First-principles data

crystal, space group, case, theory, remark, result
Ga5Ti2, "P4/mbm, no. 127", "(100) surface plane, slab thickness = 9.0 Å", r²SCAN, -, density of states within about 0.2 eV of the Fermi energy 0.744 states/eV per atom
ZrCuP2, "P4/nmm, no. 129", "(100) surface plane, slab thickness = 7.1 Å", r²SCAN, -, density of states within about 0.2 eV of the Fermi energy 0.285 states/eV per atom
TcUC2, "Pnma, no. 62", "(001) surface plane, slab thickness = 16.4 Å", PBEsol+SOC, -, density of states within about 0.2 eV of the Fermi energy 1.368 states/eV per atom
GaCuZr, "P-6m2, no. 187", "(11-20) surface plane, slab thickness = 8.3 Å", GGA-PBEsol, "doubtful: the cells may differ in a second way, such as a distortion that only some of them made, so their differences needn't come from the stated change", density of states within about 0.2 eV of the Fermi energy 0.859 states/eV per atom
ZrCoSi, Pnma, "(001) surface, 14.1 Å film", r²SCAN, -, density of states within about 0.2 eV of the Fermi energy 0.775 states/eV per atom
Cu4Ni3, "C2/m, no. 12", "(100) surface plane, slab thickness = 4.1 Å", GGA-PBEsol, -, density of states within about 0.2 eV of the Fermi energy 1.250 states/eV per atom; degree of spin polarisation around EF -47.35 %; largest single-site spin moment (m_max) 0.374 Bohr magnetons
ZnRu4V3, "R-3m, no. 166", "(11-20) surface plane, slab thickness = 6.3 Å", WC, -, density of states within about 0.2 eV of the Fermi energy 0.887 states/eV per atom
BiSc2O2, "I4/mmm, no. 139", "(101) surface plane, slab thickness = 3.5 Å", HSE, -, density of states within about 0.2 eV of the Fermi energy 0.258 states/eV per atom